Calculated properties

1. TaVC in P3m1, no. 156: the RPA on formation and cohesion (on r2SCAN's orbitals) compound formation energy from RPA total energies -0.56 eV/atom
2. VWB₃ in Cmcm, no. 63: the RPA on formation and cohesion (on r2SCAN's orbitals) compound formation energy from RPA total energies -0.56 eV/atom